Calculated properties

According to r²SCAN+rVV10+SOC, ordered LaCuAl$_{0.5}$In$_{0.5}$Ga$_{2}$ [Pmm2] (on the lattice of La2Au2AlInGa4) has a calculated energy gap of 0.00 eV.
According to DFT (PBEsol), Nb2W4C3N3 [P3m1] has an E$_{f}$ of -0.49 eV/atom.
According to BEEF-vdW, ordered NbMn$_{2}$Ge$_{0.5}$Si$_{0.5}$ [P4/mmm] has an E$_{f}$ of -0.18 eV/atom.
When unstrained BaAl2O4 (P63) is measured, the band gap is 5.8 eV (approximate). At the vdW-DF-cx level, barium monoaluminate [P6$_{3}$22] (-1.2% biaxial strain in the (0001) plane) shows a calculated energy gap of 4.25 eV.
According to DFT (PBEsol), In$_{3}$N$_{2}$Sb [P31m] has a V/N of 20.7 Å³/atom.
At the PET-MAD-S 1.6 (machine-learned potential) level, lanthanum ruthenium germanide (LaRu$_{2}$Ge) [Cmcm] shows an E$_{f}$ of -0.50 eV/atom.
According to WC, perovskite potassium trifluorozincate (+2.4% biaxial strain in the (110) plane) has an E$_{strained}$ − E$_{unstrained}$ of 5.257 meV per atom and an average in-plane stress (σ$_{xx}$ + σ$_{yy}$)/2 (tensile > 0) of 2.965 GPa.
According to PET-OMat-S (machine-learned potential), AlGaTe2 [P4/nmm] (-1.5% biaxial strain in the (001) plane) has a V/N of 25.2 Å³/atom.
According to PET-OMAD-S (machine-learned potential), ordered Mg$_{0.5}$Cd$_{0.5}$InCl$_{3}$ [R3] (remark: without LO-TO splitting) has a highest phonon wavenumber at q = 0 (without LO–TO splitting) of 284 1/cm.
At the r²SCAN-L level, CaScMn2Ge2 [P-3m1] (remark: doubtful: it includes the strain energy of another functional's geometry) shows an E$_{f}$ of -0.49 eV/atom.
According to DFT (PBEsol), Ga$_{2}$AlP$_{2}$As [I4/mmm] has a V/N of 17.0 Å³/atom.
According to DFT (PBEsol), MnFeCoPt intermetallic [I-4m2] (remark: not the ground state) has an electronic DOS in a window of about ±0.2 eV centered on the Fermi energy of 1.241 states/eV per atom, a Fermi velocity averaged over the Fermi surface of 2.810 10⁵ m/s, a degree of spin polarisation around E$_{F}$ of 34.68 %, a shear modulus (VRH average) of 134.8 GPa, a Young's modulus (Voigt–Reuss–Hill average) of 341.3 GPa and an elastic stiffness coefficient c$_{11}$ of 338.3 GPa.
At the BEEF-vdW level, epsilon-Au$_{3}$In shows an electronic DOS in a window of about ±0.2 eV centered on the Fermi energy of 0.338 states/eV per atom.
At the SevenNet-0 (machine-learned potential) level, Y$_{3}$Tl intermetallic [Pm-3m] (-1.5% biaxial strain in the (111) plane) shows an E$_{strained}$ − E$_{unstrained}$ of 1.965 meV per atom and an average in-plane stress (σ$_{xx}$ + σ$_{yy}$)/2 (tensile > 0) of -0.736 GPa.
At the GFN1-xTB (tight binding) level, Pb$_{4}$ZnSe$_{4}$Te [P3m1] shows a bulk modulus B$_{0}$ of 72 GPa.
According to r2SCAN meta-GGA, ZrHfCu intermetallic [P4/mmm] has a theoretical density of 9.773 g cm⁻³, an average nearest-neighbour interatomic distance of 2.842 Å, a unit-cell parameter a of 3.185 Å, a unit cell dimension c of 11.16 Å and a shortest Cu–X distance (X any atom) of 2.822 Å.